With ωB97M(2)//PBE0-D3(BJ), we obtain for the gas-phase reaction InH2(SiMe3) → InH2 + SiMe3 (remark: not checked against measurements) a BDE_298 of 263.7 kJ/mol.
With r2SCAN+rVV10, we obtain for antipolar o-ZrO2 (Pbca) with Ti substituted at 6.25% of the cation sites (in-plane cell vectors of the polar phase's (111) plane scaled by -1% biaxial strain, own orientation of lowest energy, one special quasi-random Zr30Ti2O64 cell) (remark: not checked against measurements) a min(apc, bpc, cpc) of 5.000 angstrom, a second-longest pseudocubic lattice parameter of 5.052 angstrom and a longest pseudocubic lattice parameter of 5.231 angstrom.
Calculations on a N substitutional (NSi) in diamond cubic Si (Fd-3m, #227) (charge +1, Td symmetry, atom: the defect's N, with 4 Si as neighbours) with r2SCAN yield an Einstein frequency along the stiffest axis (all other atoms fixed) of 422 cm-1, an Einstein wavenumber along the intermediate principal axis (all other atoms fixed) of 421 cm-1, a ν̃_E (softest axis, all other atoms fixed) of 413 cm-1 and a highest single-atom vibrational wavenumber in a 64-site cell with one k-point and all other atoms frozen of 417 cm-1.
With r2SCAN on r2SCAN+rVV10 geometries, we obtain for the reaction Si-O + HBr → Si-Br + H-O of one molecule with one Si-O bond in porous OSG low-k dielectric (SiCOH) with Si:CH3 = 3:2 (represented by Si27C18O45H54) (one bond selected for low ETS, r = 1.64 Å, θ(Si–O–Si) = 133°, nearest neighbors of attacked Si: 3 O and 1 C, of leaving O: 2 Si) (remark: the same calculation in r2SCAN+rVV10 missed its lab check on reaction energies; the glass is a bond-switching model) a reaction energy relative to the gas-phase molecule and the pristine glass (negative = exothermic) of 0.32 eV.
Calculations on an ordered monolayer of the phosphonic acid C11H25O3P (R-PO(OH)2 → RPO3H* + H*, R = undecyl, H* on a surface anion) on bare monoclinic WO3(001) (1.84 molecules per nm², 1 per cell) with rev-vdW-DF2 (remark: this kind of calculation missed its lab check; such tilts were far too large; protons moved, so the layer isn't quite the equation's product) yield a chain tilt with respect to the substrate normal of 70 deg.
Calculations on the reaction Si-CH3 + H2O → Si-OH + CH4 of one molecule with one Si-CH3 bond in amorphous carbon-doped silicon oxide (SiCOH) with a methyl/Si molar ratio of unity (represented by Si22C22O33H66) (at one 1.83 Å bond picked for a low product, with the attacked Si bonded to 3 O and 1 C, and the leaving C to 3 H and 1 Si at angles of 108°, 111° and 113° to the bond, with the molecule beside it, before it reacts) with r2SCAN+rVV10 (remark: the glass is a bond-switching model) yield a q_Bader(attacked Si) of 3.16 e, a Bader charge on the leaving C atom of -0.78 e, a QTAIM charge of the molecule's O atom of -1.30 e and a transferred-H Bader charge of 0.62 e.
Calculations on the reaction O-H* + Ru(EtCp)2 → O-Ru(EtCp)* + EtCpH (Ru(EtCp)2 = bis(ethylcyclopentadienyl)ruthenium) at a full inhibitor layer of 1,2,4-triazole (bound by triazole + OH* → C2H2N3* + H2O; 3.4 per nm²), less one molecule per cell, on amorphous SiO2 with 4.1 OH per nm² (1.45 nm² cell, gas at 10 Pa) with transition-state theory on r2SCAN+rVV10 (remark: not checked against measurements; one patch of a glass that a learned potential made; the slab has a lower form; with estimated vibrations) yield an Arrhenius activation energy at 250 °C, relative to the adsorbed state of 2.18 eV, a log10 of the first-order pre-exponential factor for reaction of the adsorbed species in s⁻¹ at 250 °C of 11.1, a log10 of the surface reaction rate constant relative to the adsorbed state, k in s⁻¹, T = 250 °C of -9.9, a decadic logarithm of the reverse reaction rate constant, k in s⁻¹, at 250 °C of 4.6, an Arrhenius activation energy for desorption of the gaseous product at 250 °C of 1.17 eV and a log10 A (s⁻¹) for desorption of the gaseous product at 250 °C of 17.7.
With HSE06, we obtain for Mg on C's site in 4H-SiC (P63mc) (4H polytype, quasi-cubic (k) C site, charge +4, Mg relaxed off the site, like an interstitial beside a vacancy) (remark: from a small supercell, whose images affect the defect strongly) an interatomic distance between Mg and the closest of the carbon atoms neighboring it or its unrelaxed position of 2.13 angstrom, an interatomic distance between Mg and the closest of the silicon atoms neighboring it or its unrelaxed position of 2.35 angstrom, a distance r(Mg–Si) for the 2nd to 3rd nearest of the Si atoms adjacent to Mg or to its site before relaxation of 2.45 angstrom and a distance r(Mg–Si) to the 4th nearest Si (counting atoms neighbouring Mg or its site before relaxation) of 2.89 angstrom.
Calculations on a regular Si-O bond near the interface of monoclinic HfO2(001) on amorphous SiO2 (0.6 Å into the amorphous SiO2 from interface 1, total charge 0, reaction: Si-O + H2O → Si-OH + H-O) with r2SCAN+rVV10 (remark: one path at one site in one model; the bonds that change differ from those named; not checked against measurements) yield a formation energy of the initial state from the neutral site and gas-phase H2O of -0.58 eV, a saddle-point energy relative to the neutral site and H2O at infinite separation of 0.82 eV and a final-state energy relative to the isolated neutral site and gas-phase H2O of -0.55 eV.
Calculations on rearranged OH-terminated amorphous InGaZnO4 after adsorption of 3.4 HCl/nm² (cell area 1.16 nm²) with r2SCAN+rVV10 (remark: a rebuilt layer, which a real surface needn't reach; one patch of a glass that a learned potential made) yield an initial-state mean Bader charge of the surface oxygen atoms that go on to bond 1 added H of -1.29 e, a ⟨q_Bader⟩ after modification, surface O coordinated by 1 added H of -1.29 e, a mean length of the intact back bonds to Ga, Zn before the modification (surface O bonded to 1 H of the added atoms) of 1.854 Å and a mean length of the intact back bonds to Ga, Zn after the modification (surface O bonded to 1 H of the added atoms) of 1.984 Å.
Calculations on a Ce substitutional on La (CeLa) in A-La2O3 with r2SCAN with HSE06 band edges (remark: a further charge may be stable; not checked against measurements) yield a highest stable defect charge state of 1 e and a minimum stable charge q_min of -1 e.
Calculations on Cl on O's site in amorphous In-Ga oxide (In:Ga = 1:2) (charge -1, as a chloride ion, with two electrons trapped near it, with Cl bonded to Ga at 2.27 Å) with r2SCAN (remark: a learned potential made the glass; in a larger cell the conduction band may take its electrons) yield an ω_max of the defect (harmonic, host fixed) of 292 cm-1 and a Bader charge q_Bader of that Cl of -0.64 e.